Computed values

[MACE-MPA-0 (machine-learned potential)] trigonal MnNiAs₂ (manganese nickel arsenide) (space group P3̄m1) (remark: not the ground state; doubtful: it relaxed to a cell whose proportions differ from the given one's by over 8%; without LO-TO splitting): top zone-centre optical mode = 224 1/cm
[PW91] B1 PbSe, +0.8% biaxial strain parallel to (001) (remark: without LO-TO splitting): top zone-centre optical mode = 43 1/cm; vs measured: unstrained PbSe (Fm-3m): zone-centre TO phonon 43.6 cm⁻¹ (far-infrared reflection)
[PBE+D3(BJ)] trigonal Se (space group P3₁21), +2.4% biaxial strain parallel to (0001) (remark: without LO-TO splitting): top zone-centre optical mode = 208 1/cm; vs measured: unstrained Se (trigonal, P3121): highest zone-centre phonon 237 cm⁻¹ (A1 mode, Raman scattering)
[vdW-DF-C09] cubic CaH₂ (calcium hydride) (space group Fm3̄m) (remark: without LO-TO splitting): top zone-centre optical mode = 971 1/cm
[PBE] Sc2InN3 (space group I4/mmm), -0.75% uniaxial strain along [001] (remark: without LO-TO splitting): top zone-centre optical mode = 568 1/cm
[PET-OMat-S (machine-learned potential)] orthorhombic MgCdSeTe (space group Pmm2) (remark: without LO-TO splitting): top zone-centre optical mode = 254 1/cm
[r2SCAN] CsCl-type RuSi (space group Pm3̄m), +3% (110) biaxial strain, out-of-plane dimension fixed (remark: without LO-TO splitting): top zone-centre optical mode = 219 1/cm
[PET-OMat-S (machine-learned potential)] trigonal FeCoMn intermetallic (space group P3m1) (remark: without LO-TO splitting): top zone-centre optical mode = 286 1/cm